Simulation summary

Crystal; Space group; Theory; Result
LaAtCl2; P21/m; r2SCAN+rVV10; "effective mass mn* for electrons 7° away from [101] 25 m0; me* along b 38 m0; electron effective mass along [10−1] 44 m0"
C4H5BrN2S; Pca21; r2SCAN+rVV10; "me* along b 14 m0; electron effective mass me* along the c direction 24 m0"
C12H14N2S6; P-1; r2SCAN+rVV10; "effective electron mass along a direction 2° from [010] 2.2 m0; effective electron mass at 3° to the a* axis 25 m0"
LiBrCl4; P-1, no. 2; r2SCAN+rVV10; "electron effective mass me* along the c direction 0.20 m0; effective mass mn* for electrons 12° away from [1−10] 3.3 m0"
RbLaTa2O7 (rubidium lanthanum tantalate); P4/mmm, no. 123; r2SCAN meta-GGA; electron mass m* in the basal (ab) plane 0.38 m0
Li4CrAsO6; C2, no. 5; r2SCAN+U; "effective electron mass at 6° to the a* axis 0.88 m0; me* along b 1.2 m0; effective electron mass at 6° to the c direction 2.0 m0"
CaV5O7; P21/c, no. 14; r2SCAN+U; "electron effective mass along [101] 4.5 m0; me* along b 17 m0"
TaNb3(PO4)6; R3, no. 146; r2SCAN meta-GGA; "electron mass m* in the basal (ab) plane 18 m0; electron effective mass me* along the c direction 12 m0"